Calculated properties

Cadmium substituting for germanium (Cd_Ge) in argutite (germanium oxide) (charge -1, spin 1/2, about D2h symmetry, nucleus: Cd with 6 O at 2.07 to 2.11 Å, part of the defect and with the most spin) was studied in HSE06 hybrid DFT (remark: the isotropic part lacks core polarization), where its ¹¹¹Cd principal hyperfine coupling of smallest magnitude equals 357 MHz, its ¹¹¹Cd principal hyperfine coupling of intermediate magnitude equals 357 MHz and its principal component of the ¹¹¹Cd A tensor largest in absolute value equals 635 MHz.